First-principles data

compound	symmetry	case	theory	remark	C_Q(⁹¹Zr) [MHz]
monoclinic O2Zr	No. 14	Nb-on-Zr substitution complexed with the H interstitial, charge +1, spin 1/2, about C1 symmetry, nucleus: Zr with 7 O at 2.05 to 2.26 Å, 3.54 Å from the atom with the most spin	DD-PBE0 on HSE06 geometries	not checked against measurements	-21.9